With HSE, we obtain for CuGaTeS in Cc a formation energy of -0.54 eV per atom. With r²SCAN, we obtain for Rb2NiAuO4 in Amm2 a formation energy of -1.09 eV per atom. Calculations on CdAsP in Pna21 with r²SCAN yield a formation energy of -0.15 eV per atom. Calculations on Sc₈C₃OS₄ in R3̄m with GGA-PBEsol yield a formation energy of -1.73 eV per atom.